Within GGA-PBEsol, MnRu₂Bi (Fm-3m) (at the lattice parameters of MnRu₂Sb) is found to have a DOS near EF (about ±0.2 eV) of 0.700 states/eV per atom, a mean magnitude of the group velocity on the Fermi surface of 2.817 10⁵ m/s, a spin polarisation of the electronic states near the Fermi level of 93.05 % and a maximum spin magnetic moment on a single atom of 3.473 μB. Within HSE06 hybrid DFT, Mn₇Pd (Im-3m) is found to have a DOS near EF (about ±0.2 eV) of 0.461 states/eV per atom, a spin polarisation of the electronic states near the Fermi level of -53.76 %, a Hill shear modulus of 42.03 GPa, a VRH Young's modulus of 105.4 GPa, an elastic constant C11 of 94.35 GPa and an elastic constant C12 of 59.98 GPa.